{"formula": "freestanding ZrO2 membrane with (001) faces and 6 cation layers, derived from the polar oIII polymorph (Pca2_1)", "case": "polar axis: c, cell: 1x2 (53 Å²), adsorbates: OH⁻ (positive face) and H⁺ (negative face), pairs per cell: 1", "xc": "r2SCAN+rVV10", "remark": "not checked against measurements", "mean d(M–O_2c) at the P⁺ surface [Å]": 1.98, "average Bader charge of 2-fold coordinated O on the positive polar surface [e]": -1.23, "mean d(M–O_3c) at the P⁺ surface [Å]": 2.11, "average Bader charge of 3-fold coordinated O on the positive polar surface [e]": -1.34, "mean d(M–O_4c) at the P⁺ surface [Å]": 2.26, "average Bader charge of 4-fold coordinated O on the positive polar surface [e]": -1.38}
{"formula": "unsupported (110) nanosheet comprising 4 cationic layers of t-HfO2 (P42/nmc)", "case": "hkl relative to a 3.6 Å × 3.6 Å × 5.2 Å cell, unpassivated, symmetry enforced", "xc": "r2SCAN+rVV10", "remark": "not checked against measurements; keeps its phase only while its symmetry is held", "average bond length of 2-fold coordinated surface O [Å]": 2.04, "mean Bader charge of 2-coordinate oxygen at the surface [e]": -1.27, "average bond length of 3-fold coordinated surface O [Å]": 2.12, "mean Bader charge of 3-coordinate oxygen at the surface [e]": -1.33}
{"formula": "freestanding Hf0.5Zr0.5O2 membrane with (011) faces and 8 cation layers, derived from the polar oIII polymorph (Pca2_1)", "case": "polar axis c, Hf and Zr in alternate planes, with 1 × (O replaced by N on the positive face and H⁺ added on the negative face) per 37 Å² cell", "xc": "r2SCAN+rVV10", "remark": "not checked against measurements", "mean d(M–O_2c) at the P⁺ surface [Å]": 2.00, "average Bader charge of 2-fold coordinated O on the positive polar surface [e]": -1.27, "mean d(M–O_3c) at the P⁺ surface [Å]": 2.13, "average Bader charge of 3-fold coordinated O on the positive polar surface [e]": -1.32}